{"compound": "Zr2CO", "space_group": "P4/mmm", "method": "PBE", "N(E) within ~0.4 eV of EF [states/eV per atom]": 0.367, "energy difference ΔE with respect to the R-3m ordered configuration [meV per atom]": 94.50}
{"compound": "chalcopyrite CdGeP2", "space_group": "I-42d", "method": "PBEsol", "harmonic mean of the directional hole effective masses [m_0]": 0.147, "melting temperature [K]": 800.1, "experiment": "melting point = 1073 K (chalcopyrite)"}
{"compound": "ThSi (thorium silicide)", "space_group": "P6_3/mmc", "system": "wurtzite-type initial configuration", "method": "r²SCAN", "crystal density [g/cc]": 6.377, "average nearest-neighbor distance [angstrom]": 2.939, "a-axis lattice constant [angstrom]": 5.091, "unit-cell parameter c [angstrom]": 6.034, "shortest Th nearest-neighbor distance [angstrom]": 2.939, "experiment": "ThSi (Pnma): density = 9.03 g/cm³"}
{"compound": "Zr3TiC4", "space_group": "Pm-3m", "method": "LDA", "N(E) within ~0.2 eV of EF [states/eV per atom]": 0.146}
{"compound": "AlInO3 (aluminum indium oxide)", "space_group": "P6_3/mmc", "system": "at the lattice parameters of ScInO3", "method": "LDA", "lowest optical-branch frequency at the BZ center (negative for an imaginary mode) [1/cm]": 80.52, "mean clamped-ion dielectric constant": 4.423, "long-wavelength index of refraction (isotropic average)": 2.103}
{"compound": "tetragonal Ruddlesden-Popper Sr3Hf2O7", "space_group": "I4/mmm", "system": "uniaxial strain ∥ [110]: +1.2%", "method": "CHGNet 0.3.0 (machine-learned potential)", "ΔE vs. the undeformed cell [meV per atom]": 0.795, "applied uniaxial stress (σ > 0 for tension) [GPa]": 1.468}
{"compound": "SrTaNO2", "space_group": "Pmc2_1", "method": "PET-MAD-S 1.6 (machine-learned potential)", "Voigt–Reuss–Hill shear modulus [GPa]": 85.67, "aggregate Young's modulus Y (VRH) [GPa]": 215.5, "total-energy difference E − E_C2/m [meV per atom]": -16.43, "polycrystalline Poisson's ratio ν (Hill average)": 0.258, "longitudinal sound speed in the polycrystalline material [km s⁻¹]": 5.775, "transverse elastic wave velocity in the polycrystal [km s⁻¹]": 3.299}
{"compound": "InGa2AlSb4 (indium gallium aluminum antimonide)", "space_group": "R3m", "system": "under biaxial strain of +3% in the (0001) plane", "method": "r²SCAN", "volume [Å3/atom]": 32.0}
{"compound": "2H-SnS2", "method": "GW (G0W0@PBE)", "calculated band gap Eg [eV]": 2.05, "experiment": "band gap = 2.2 eV (n-type)"}
{"compound": "CoCrF5 (cobalt chromium fluoride)", "space_group": "Cmcm", "method": "PBE+U", "a-axis lattice constant [angstrom]": 3.777, "b [angstrom]": 10.09, "unit-cell parameter c [angstrom]": 9.740}
{"compound": "IrAgCd4In2", "space_group": "R3m", "method": "r²SCAN", "N(E) within ~0.2 eV of EF [states/eV per atom]": 0.320}
{"compound": "InAlAsSb", "space_group": "Pmm2", "method": "GW (G0W0@PBE)", "calculated band gap Eg [eV]": 0.62}